Calculated properties

* gaseous PO2F, name: fluorodioxophosphorus: binary-encounter-Bethe (BEB) theory on Hartree-Fock orbitals with an ωB97M-V threshold (remark: not checked against measurements) total EI cross section (15 eV) 0.176 Å², total EI cross section (20 eV) 0.921 Å², total EI cross section (30 eV) 2.69 Å², total EI cross section (50 eV) 4.62 Å², total EI cross section (70 eV) 5.41 Å², total EI cross section (100 eV) 5.71 Å²
* gas-phase dissociation GeH2(OMe) → GeH2 + OCH3: CCSD(T)//ωB97X-D3(BJ) (remark: not checked against measurements) BDE(0 K) 2.66 eV
* SiH3/Ni(111): r2SCAN+rVV10//rev-vdW-DF2 (remark: the same calculation in rev-vdW-DF2 missed its lab check) energy of formation from SiH4(g) and H2(g) -1.86 eV
* amorphous In-Ga-Zn oxide (In:Ga:Zn = 1:1:2), Zn atom (bonded to 4 O; 3.56 Å from the defect) at an O vacancy (charge +2; the missing O was bonded to 1 Ga and 2 Zn; nearest metals Zn at 2.4 Å, Zn at 2.5 Å, Ga at 3.0 Å, Zn at 3.6 Å and Zn at 3.6 Å): LAK on r2SCAN geometries (remark: such values missed their lab check; a learned potential made the glass) ⁶⁷Zn quadrupolar coupling constant C_Q 25.2 MHz
* InGaZnO4 (amorphous), O atom (neighbours Ga at 1.87 Å (which has 4 O), Ga at 1.93 Å (5 O), In at 2.09 Å (5 O); 2.91 Å from the defect) at an O vacancy holding one H (charge +1; as H on metal; the missing O was bonded to 2 In and 1 Ga; nearest metals Ga at 1.8 Å, In at 2.2 Å, In at 3.0 Å, Ga at 3.7 Å and Ga at 3.7 Å): DFT (r2SCAN) (remark: not checked against measurements; a learned potential made the glass; without the cell's charged background, about 0.2 eV higher per unit of positive charge; with the core hole its sign may differ) initial-state O 1s core-level binding energy shift relative to the O average in the defect-free film 0.15 eV, O 1s binding energy shift without final-state effects, relative to the same atom in the absence of the defect 0.41 eV
* amorphous Ga2O3, Ga atom (bonded to 4 O; 3.61 Å from the defect) at an O vacancy holding one H (charge +1; as H on metal; the missing O was bonded to 3 Ga; nearest metals Ga at 1.8 Å, Ga at 1.9 Å, Ga at 2.4 Å, Ga at 3.3 Å and Ga at 3.6 Å): HSE06 on r2SCAN geometries (remark: such values missed their lab check; a learned potential made the glass) ⁷¹Ga NMR quadrupolar coupling parameter C_Q -22.5 MHz
* the gas-phase dissociative ionization e⁻ + TiH3Cl → TiH3 + Cl⁺ + 2 e⁻: CCSD(T)//ωB97X-D3(BJ) (remark: not checked against measurements) thermochemical reaction threshold ΔE(0 K) 17.46 eV
* gas-phase oxidative addition of Si2H6 to RhCl(CO)2 to form Rh(SiH3)2Cl(CO)2: PBE0-D3(BJ)//ωB97X-D3(BJ) (remark: the same calculation in ωB97M-V missed its lab check on activation energies) ΔH‡ (298 K, singlet path, vs. separated reactants) -78.2 kJ mol⁻¹
* Pca2_1 ZrO2 (011) slab in vacuum (10 cation layers), polar axis along c, clean surfaces, labeled by the as-cut polarization: r2SCAN+rVV10 (remark: not checked against measurements; the film left that phase as it relaxed, and what it became depends on the search) layer-averaged bond length for cation layer 7 (layer 1 at the positive polar face) 2.134 angstrom, layer-averaged bond length for cation layer 8 (layer 1 at the positive polar face) 2.124 angstrom, layer-averaged bond length for cation layer 9 (layer 1 at the positive polar face) 2.145 angstrom, layer-averaged bond length for cation layer 10 (layer 1 at the positive polar face) 2.117 angstrom
* amorphous SiO2 with 4.1 OH per nm², reaction O-H* + O-Si(nPr)Cl2* → (O)2Si(nPr)Cl* + HCl (later ligand exchange; following O-H* + Si(nPr)Cl3 → O-Si(nPr)Cl2* + HCl; the grafted Si is bonded to one O of the surface), 1.45 nm² cell: r2SCAN+rVV10 (remark: this method missed its lab check on barriers; a higher saddle may lie on the way; one patch of a glass that a learned potential made) energy barrier 1.33 eV, backward barrier from the adsorbed products 1.06 eV
* sinoite (disilicon dinitride oxide), N monovacancy neighboring a Si monovacancy, charge 0, spin 1/2, about C1 symmetry, nucleus: Si with 1 O at 1.63 Å and 3 N at 1.72 to 1.73 Å, 1.72 Å from the atom with the most spin, mean of 2 alike: hybrid DFT (HSE06) spin-up minus spin-down electron count in the atom's Voronoi cell 0.006 electrons, s-orbital spin population in the atom's PAW sphere -0.004 electrons, N_p↑ − N_p↓ in the atom's PAW sphere -0.007 electrons, d contribution to the site's PAW-sphere spin magnetisation 0.007 electrons
* Cl substituting for Mo at the coincidence interface of tetragonal MoSi2(110) with Si-terminated 3C-SiC(111), substitutional solute on the Mo sublattice at 0.5 Å from the interfacial plane, 0.71 nm² per solute, 4:9 supercell matching, rotation 0.1°, in-plane strain in SiC of -2% and -2.3%: DFT (r2SCAN) (remark: not checked against measurements; an idealized interface, with no sites tried inside the SiC; the solute relaxes over 1 Å off that site) E_seg relative to a substitutional site in bulk MoSi2 (negative if bound) -3.51 eV
* fcc Ir [Fm-3m], Au on Ir's site next to a vacancy of Ir, in the lowest form on its migration path: DFT-PBEsol (remark: this method missed its lab check) relaxation volume -2.6 Å^3
* 3C-silicon carbide [F-43m], interstitial N atom, minimum-energy configuration at every charge state: DFT (r2SCAN) (remark: the spin is unsure; not checked against measurements) (+/0) CTL above the VBM 0.72 eV, pressure coefficient of ε(+1/0) − E_V 6 meV/GPa, pressure derivative of the (+1/0) level depth below the conduction-band minimum -9 meV/GPa
* surface reaction WCl4_ads → WCl3_ads + Cl_ads on single-crystal W(110): optB88-vdW//rev-vdW-DF2 (remark: this method puts whole depositions too far uphill) Δ_rE for separately adsorbed species -0.53 eV
* OsI2⁺ formation from gas-phase OsI3 (e⁻ + OsI3 → OsI2⁺ + I + 2e⁻): ωB97M-V//ωB97X-D3(BJ) (remark: not checked against measurements) thermochemical reaction threshold ΔE(0 K) 10.69 eV
* β-Si3N4(10-10) functionalized with 4.5 NH2 and 4.5 NH per square nanometer, reaction NH2* + aniline → NHPh* + NH3 (surface group's replacement), 1.32 nm² supercell: HSE06-D3(BJ)//r2SCAN+rVV10 (remark: not checked against measurements) ΔE_ads of the pre-reaction complex (negative when bound) -0.96 eV, reaction energy with reactants and products at infinite separation -0.14 eV, E(separated products) − E(separated reactants) at the best site found -0.43 eV, energy change on going from infinitely separated reactants to surface-bound products, before any desorb -0.52 eV, desorption energy of the gas-phase product 0.38 eV
* the reaction Co(CO)3(NO)* → Co(CO)2(NO)* + CO* on Si-terminated CoSi2(111) precovered with 16.1 Si per nm², 1.12 nm² cell: harmonic transition-state theory on RPBE//rev-vdW-DF2 log10 of the reverse rate coefficient in s⁻¹ per surface site at 300 °C, for unit coverages of the reacting species 6.7, log10 of the fraction of gas-phase collisions with the surface that lead to reaction at 300 °C -19.5
* B adatom on Co/Si-terminated CoSi(100): r2SCAN+rVV10//rev-vdW-DF2 (remark: the same calculation in rev-vdW-DF2 missed its lab check; the slab's lower magnetic state isn't used) energy of formation from BH3(g) and H2(g) 0.04 eV
* a-Ga-Zn-O (cation ratio Ga:Zn = 1:5), Zn atom (bonded to 3 O; 2.57 Å from the defect) at interstitial H (charge -1; as a hydroxyl; nearest metals Zn at 2.4 Å, Zn at 2.4 Å, Zn at 2.6 Å, Zn at 2.6 Å and Zn at 3.3 Å): HSE06 on r2SCAN geometries (remark: such values missed their lab check; a learned potential made the glass; it may ionize in a larger cell; metals trap two of the electrons, and in HSE06 such forms are almost never as stable as charge +1; includes a lasting rearrangement of the glass) ⁶⁷Zn quadrupolar coupling constant C_Q 55.8 MHz
* the aqueous cleavage of the Si-N bond of Si(NH2)2F-NHSiH3 (a cluster model of silicon nitride) by water (helped by ethylenediamine), 3 further explicit waters, etchant at 1 mol/L, a second alternative to the lowest path found, associative path: ωB97M-V/SMD//B3LYP-D4 (remark: this method missed its lab check; ωB97M-V's Si-N barriers are far below those from measured etch rates) free energy of activation ΔG_act (25 °C, max. rise from reactants or any prior minimum) 59.2 kJ mol⁻¹
* AlN (aluminum nitride), N monovacancy, spin state with total moment 0 μB for defect charge +3 and 1 μB for defect charge +2: HISS (remark: such barriers missed their lab check, and real ones can be far lower) classical barrier to hole trapping by the defect in charge state +2, from configuration-coordinate curves 0.00 eV, Marcus barrier for valence-band hole capture by the +2 charge state 0.00 eV
* the 180° domain wall on (10-10) in wurtzite Al0.500Zn0.250Ti0.250N, the zigzag inversion boundary IDB*, one random arrangement of 216 sites: r2SCAN+rVV10 (remark: not checked against measurements) domain-wall energy 188 mJ/m², average activation energy per unit wall area for moving a flat domain wall by one step 308 mJ/m²
* formation of surface-bound Al(Me-amd) and C2H5 species from adsorbed Al(Me-amd)(C2H5) on the Al/Ni-terminated (110) facet of NiAl, Me-amd: N,N'-dimethylacetamidinate: optB88-vdW//rev-vdW-DF2 (remark: this method puts whole depositions too far uphill) Δ_rE for separately adsorbed species 0.67 eV
* Ge_N in free-standing monolayer h-BN: rev-vdW-DF2 (remark: such values missed their lab check) (+/0) CTL above the VBM 0.21 eV, ε(+1/0) − E_vac -5.77 eV, (0/-) CTL above the VBM 2.48 eV, ε(0/-1) − E_vac -3.49 eV
* isolated system of one neutral fluorine atom and one neutral chlorine atom, lowest-energy state found, ratio of the interatomic potential to the unscreened nuclear repulsion: scalar-relativistic r2SCAN (remark: not checked against measurements) screening function at r = 1.4 Å -0.000948, screening function at r = 1.5 Å -0.00162
* zinc-blende GeSi, Ca-for-Si substitution, 1×10²⁰ cm⁻³ of off-center calcium in the -2 charge state, ordered host model, no scattering by free electrons or holes, within the RTA at 300 K: PBEsol (partly with r2SCAN force constants) + T-matrix and Boltzmann transport (remark: the same calculation in r2SCAN missed its lab check on dopants that give free carriers; from a small supercell, whose images affect the defect strongly; the real, disordered material conducts heat much less well; rough, as an atom is too loosely held to be harmonic) phonon frequency at 50% cumulative lattice thermal conductivity 1.0 THz, mean free path below which phonons carry 50% of the heat 910 nm
* amorphous In-Ga oxide (In:Ga = 3:1), H atom (neighbours In at 1.96 Å (which has 5 O), In at 2.05 Å (5 O), In at 2.25 Å (5 O); nearest O at 2.69 and 2.73 Å) at an O vacancy holding one H (charge +1; as H on metal; the missing O was bonded to 3 In and 1 Ga; nearest metals In at 2.0 Å, In at 2.2 Å, In at 2.3 Å, Ga at 2.9 Å and In at 3.7 Å): DFT (r2SCAN) (remark: such values missed their lab check, which had only other elements; a learned potential made the glass) ²H quadrupole coupling constant C_Q -0.031 MHz, asymmetry parameter of the nuclear quadrupole interaction 0.79
* Pca2_1 Hf0.5Zr0.5O2 (010) slab in vacuum (6 cation layers), polar c axis, alternating Hf and Zr planes, 2×1 supercell, clean surfaces: HSE06 on r2SCAN+rVV10 geometries (remark: not checked against measurements; the k-mesh can miss a band edge) E_vac − E_VBM averaged over both surfaces 8.84 eV, electron affinity χ (two-surface average) 3.56 eV, calculated band gap E_g (counting any surface states) 5.3 eV
* pristine Ru(0001), Cl atom (bonded to 3 Ru of the surface; one of 2 alike) of reacted SOCl2 (split into OS (on Ru) and 2 × Cl (on Ru)), adsorbed at an areal density of 0.99/nm²: r2SCAN on r2SCAN+rVV10 geometries (remark: other products may be lower) ground-state q_Bader(Cl) -0.46 e, final-state Bader charge of Cl, including the core-hole charge -0.02 e, number of electrons gained by the adsorbate on core-hole formation from Bader analysis, which overestimates the charge transfer 0.62
* interstitial O in amorphous In-Ga-Zn oxide (In:Ga:Zn = 2:1:3), at a site where it rests at charge 0 as a peroxide ion, with O bonded to Zn at 2.14 Å, In at 2.27 Å, In at 2.34 Å, and O bonded to Zn at 2.06 Å, Zn at 2.07 Å, Ga at 2.23 Å: DFT (r2SCAN) (remark: a learned potential made the glass; not checked against measurements, and a related check on crystals missed; a single hole may be bound too weakly; one site in one model; includes a lasting rearrangement of the glass) effective correlation energy U_eff -0.61 eV
* amorphous mixed oxide of indium, gallium and zinc in the atomic proportions 2:1:1, Ga atom (bonded to 4 O; 3.68 Å from the defect) at interstitial H (charge -1; as H on metal; nearest metals Ga at 1.6 Å, In at 2.1 Å, Ga at 2.9 Å, Ga at 3.3 Å and Ga at 3.7 Å): DFT (r2SCAN) (remark: not checked against measurements; a learned potential made the glass; usually not the lowest form at this charge; includes a lasting rearrangement of the glass; without the cell's charged background, about 0.2 eV higher per unit of positive charge; with the core hole its sign may differ) initial-state Ga 1s core-level binding energy shift relative to the Ga average in the defect-free film 0.08 eV, Ga 1s binding energy shift without final-state effects, relative to the same atom in the absence of the defect 0.01 eV